The $\mathrm{Ir_{Ga}}$ defect in As1 Ga1 (charge +1, spin 1/2, about C3v symmetry, nucleus: As with 4 Ga at 2.45 to 2.46 Å, 6.22 Å from the atom with the most spin, mean of 3 alike) was studied in r²SCAN on HSE06 geometries (remark: sensitive to the k-mesh; the isotropic part lacks core polarization; in a test radical the isotropic part was over 25% off the all-electron value), where its isotropic part of the ⁷⁵As hyperfine interaction equals 45.0 MHz and its ⁷⁵As anisotropic HFCC (A∥ − A$_{iso}$)/2 equals 6.23 MHz.